Calculated properties

According to DD-PBE0 on HSE06 geometries, the C–Zn complex (Cᵢ–Zn_Si) in Si (charge -1, spin 1/2, about C2v symmetry, nucleus: Si with 4 Si at 2.34 to 2.36 Å, 5.2 Å from the atom with the most spin, mean of 4 alike) (remark: a lower, rearranged state exists; the isotropic part lacks core polarization) has an isotropic part of the ²⁹Si hyperfine tensor of -17.2 MHz and a silicon-29 dipolar hyperfine coupling constant (A∥ − A_iso)/2 of -1.31 MHz.